Calculated properties

LAK predicts that a vacancy on an O site in a stack of m-HfO2(001) with TaC(001) electrodes on both sides (site in the monoclinic-phase HfO2 film with 3 Hf bonds, 6.3 Å from the electrode's outermost plane at interface 1, 7.5×10¹³ cm⁻²) (remark: one site in one model; not checked against measurements) has a defect formation energy, E_F set by the metal electrode, μ from the total energy of the O2 molecule of 6.32 eV, a reaction energy for O scavenging from this site by the electrode, interstitial incorporation in its interior (negative = exothermic) of 8.00 eV, an energy to transfer this site's O onto an already vacant C site of the electrode (negative if energetically favourable) of 3.67 eV and a ΔE(O: this site → nearer interface), negative if favorable of 2.12 eV.
LAK predicts that a vacancy on an O site in a stack of m-HfO2(001) with TaN(001) electrodes on both sides (site in the monoclinic-phase HfO2 film with 3 Hf bonds, 8.9 Å from the electrode's outermost plane at interface 2, 7.5×10¹³ cm⁻²) (remark: one site in one model; not checked against measurements) has a defect formation energy, E_F set by the metal electrode, μ from the total energy of the O2 molecule of 6.67 eV, a reaction energy for O scavenging from this site by the electrode, interstitial incorporation in its interior (negative = exothermic) of 4.53 eV, an energy to transfer this site's O onto an already vacant N site of the electrode (negative if energetically favourable) of 4.48 eV and a ΔE(O: this site → nearer interface), negative if favorable of 0.85 eV.
DFT (PBEsol) predicts that the oxygen monovacancy in a TiN(111)/Hf0.5Zr0.5O2 (orthorhombic)/TiN(111) trilayer containing 5.6 surplus O atoms per nm² (1.3 Å from the outermost atomic plane of the electrode at interface 2, coordinated by 3 Ti and 1 Zr, 6.3×10¹³ cm⁻²) (remark: one site in one model; not checked against measurements) has a defect formation energy, E_F set by the metal electrode, μ from the total energy of the O2 molecule of 5.41 eV, a reaction energy for O scavenging from this site by the electrode, interstitial incorporation in its interior (negative = exothermic) of 6.50 eV, an energy to transfer this site's O onto an already vacant N site of the electrode (negative if energetically favourable) of 0.83 eV and a ΔE(O: this site → nearer interface), negative if favorable of 1.79 eV.
DFT (PBEsol) gives F on O's site in a stack of monoclinic HfO2(010) between TiN(001) electrodes with 3.7 more O per nm² (2.0 Å from the electrode's outer plane at interface 1, at a site bonded to 2 Hf + 1 Ti, 9.4×10¹³ per cm²) (remark: one site in one model; not checked against measurements) a ΔE_f at the gate-electrode Fermi level, F2 and O2 molecules as references of -0.26 eV.
LAK predicts that an O vacancy in a stack of amorphous SiO2 between TiN(001) electrodes with 1.7 more O per nm² (8.3 Å from the electrode's outer plane at interface 2, in the amorphous SiO2, at a site bonded to 2 Si, 8.6×10¹³ per cm²) (remark: one site in one model; not checked against measurements) has a defect formation energy, E_F set by the metal electrode, μ from the total energy of the O2 molecule of 6.46 eV, a scavenging energy of this site's O into the electrode onto an inner N site, the displaced N moving towards or into the interface (negative if favorable) of 4.27 eV, an energy to transfer this site's O onto an already vacant N site of the electrode (negative if energetically favourable) of 1.94 eV and a ΔE(O: this site → nearer interface), negative if favorable of 2.13 eV.
hybrid DFT (HSE06) predicts that F substituting for O in amorphous Al2O3 sandwiched between Ru(0001) electrodes (2.4 Å from the outermost atomic plane of the electrode at interface 1, coordinated by 2 Al and 1 Ru, 10.5×10¹³ cm⁻²) (remark: one site in one model; run without spin; not checked against measurements) has a ΔE_f at the gate-electrode Fermi level, F2 and O2 molecules as references of 0.12 eV.
hybrid DFT (HSE06) predicts that an oxygen vacancy in a TiN(001)/a-Al2O3/TiN(001) electrode stack (distance to the outermost electrode plane 7.1 Å, interface 1, in am-Al2O3, coordination 3 Al, sheet density 8.6×10¹³ cm⁻²) (remark: one site in one model; includes a wider rearrangement of the stack; not checked against measurements) has a defect formation energy, E_F set by the metal electrode, μ from the total energy of the O2 molecule of 4.81 eV, a scavenging energy of this site's O into the electrode onto an inner N site, the displaced N moving towards or into the interface (negative if favorable) of 5.67 eV, an energy to transfer this site's O onto an already vacant N site of the electrode (negative if energetically favourable) of 0.79 eV and a ΔE(O: this site → nearer interface), negative if favorable of -0.23 eV.
hybrid DFT (HSE06) gives La on Hf's site in a stack of amorphous HfO2 between W(110) electrodes with 6.2 more O per nm² (2.7 Å from the electrode's outer plane at interface 1, at a site bonded to 7 O, 8.8×10¹³ per cm²) (remark: one site in one model; includes a wider rearrangement of the stack; a hybrid's energy for a metal is a doubtful reference; not checked against measurements) a ΔE_form (Fermi level of the electrode, dhcp La and hcp Hf reference phases) of -0.18 eV.
DFT (r2SCAN) predicts that F_O in an amorphous-ZrO2 stack between TiN(001) electrodes carrying 5.2×10¹⁴ additional O per cm² (1.9 Å from the outermost atomic plane of the electrode at interface 1, coordinated by 1 Ti and 2 Zr, 8.6×10¹³ cm⁻²) (remark: one site in one model; not checked against measurements) has a ΔE_f at the gate-electrode Fermi level, F2 and O2 molecules as references of -0.38 eV.
DFT (PBEsol) predicts that N substituting for O in amorphous Al2O3 sandwiched between Mo(110) electrodes (1.1 Å from the outermost atomic plane of the electrode at interface 1, coordinated by 1 Al and 3 Mo, 8.9×10¹³ cm⁻²) (remark: one site in one model; not checked against measurements) has a ΔE_f at the gate-electrode Fermi level, N2 and O2 molecules as references of 2.29 eV.
LAK gives an O vacancy in a stack of monoclinic HfO2(010) sandwiched between Pt(111) electrodes (site in the monoclinic-phase HfO2 film with 3 Hf bonds, 6.3 Å from the electrode's outermost plane at interface 2, 9.4×10¹³ cm⁻²) (remark: one site in one model; includes a wider rearrangement of the stack; a lone defect's would differ; includes a false magnetism of the electrode; far spins add noise; not checked against measurements) a defect formation energy, E_F set by the metal electrode, μ from the total energy of the O2 molecule of 4.95 eV, a reaction energy for O scavenging from this site by the electrode, interstitial incorporation in its interior (negative = exothermic) of 6.21 eV and a ΔE(O: this site → nearer interface), negative if favorable of 2.46 eV.
DFT (PBEsol) predicts that oxygen interstitial in an amorphous HfO2 capacitor stack with Ru(0001) electrodes (3.5 angstrom beneath interface no. 1 within the electrode, 10.5×10¹³ per square centimetre) (remark: one site in one model; not checked against measurements) has a defect formation energy, E_F set by the metal electrode, μ from the total energy of the O2 molecule of 0.79 eV.